{"formula": "NaCl-type neodymium nitride (110)", "case": "8.8-Å-thick slab", "xc": "GGA-PBEsol", "E_surf [J/m²]": 1.42}
{"formula": "Mg2STe (11-20)", "sg": "R3m, No. 160", "case": "10.6-Å-thick slab", "xc": "GGA-PBEsol", "E_surf [J/m²]": 0.36}
{"formula": "scandium tantalate (ScTaO4)", "sg": "Pmn21, No. 31", "case": "(100) surface plane, 3.9-Å-thick slab", "xc": "HISS+SOC", "remark": "doubtful: it includes the strain energy of another functional's geometry", "E_surf [J/m²]": 0.54}
{"formula": "CoCuSn4 (101)", "sg": "P4/mmm, No. 123", "case": "14.4-Å-thick slab", "xc": "OFR2", "remark": "doubtful: it includes the strain energy of another functional's geometry", "E_surf [J/m²]": 0.67}
{"formula": "CdZnS2 (110)", "sg": "I-42d, No. 122", "case": "7.9-Å-thick slab", "xc": "Stillinger-Weber (force field)", "E_surf [J/m²]": 1.03}
{"formula": "ScTaCo2Bi2 (100)", "sg": "Pmn21, No. 31", "case": "6.4-Å-thick slab", "xc": "r2SCAN+rVV10", "E_surf [J/m²]": 1.81}
{"formula": "Hf2N", "sg": "P-3m1", "case": "(11-20) surface, 14.4 Å film", "xc": "r²SCAN", "E_surf [J/m²]": 2.37}
{"formula": "cadmium diarsenide (CdAs2)", "sg": "P41212, No. 92", "case": "(001) surface plane, 10.3-Å-thick slab", "xc": "HSE", "E_surf [J/m²]": 0.31}
{"formula": "UOs2", "sg": "P63/mmc", "case": "(10-10) surface, 9.3 Å film", "xc": "MACE-MPA-0 (machine-learned potential)", "E_surf [J/m²]": 2.25}
{"formula": "PtGaGe (110)", "sg": "F-43m, No. 216", "case": "6.3-Å-thick slab", "xc": "LDA", "remark": "doubtful: it includes the strain energy of another functional's geometry", "E_surf [J/m²]": 1.24}
{"formula": "Pd2B (110)", "sg": "Pnnm, No. 58", "case": "10.4-Å-thick slab", "xc": "r²SCAN", "E_surf [J/m²]": 1.44}
{"formula": "Ti2Zn5Si (100)", "sg": "Pbam, No. 55", "case": "13.7-Å-thick slab", "xc": "rev-vdW-DF2", "remark": "doubtful: it includes the strain energy of another functional's geometry", "E_surf [J/m²]": 2.02}